DFT results

a-HfO2-coated a-InGa3Zn2O8, added F atom (bonded to 1 Zn at 2.12 Å and 1 Hf at 2.12 Å with an angle of 124°; at the interface) at an O vacancy with added 2 F (charge 0; 0.3 Å into the amorphous HfO2 from the interface) in a stack
functional: HSE06 hybrid DFT
remark: one small model of the interface
net charge on F from ground-state IAO population analysis: -0.57 e

Si4O5N2-on-silicon system with (001) substrate orientation, added F atom (bonded to 1 Si at 1.66 Å; 0.6 Å into the Si from the interface) at a regular Si-Si bond with added F (charge +1; 0.9 Å into the Si from the interface) in a stack
functional: HSE06 hybrid DFT
remark: one small model of the interface
net charge on F from ground-state IAO population analysis: -0.51 e